Computed values

r2SCAN+rVV10 predicts that the band of the Si-O stretch of O bonded to Mo and Si (mixed with the Mo-O stretch of O bonded to Mo and Si; one mode per cell) at the reacting site after the step O-MoCl4* + H2O → O-MoCl3(OH)* + HCl (earlier: MoCl5 binds at O-H and loses Cl as HCl) on (101)-oriented alpha-cristobalite SiO₂ with 4.9 Q3 Si-OH surface sites per nm² (1.6 nm² supercell) (remark: the product may have lower forms) has a d_avg of the bonds involved in the stretching mode of 1.665 Å, a Cartesian harmonic force constant k coupling the two atoms along their bond of 14.9 eV/Å² and a fraction of the band's vibrational character from the assigned motion of 39 %.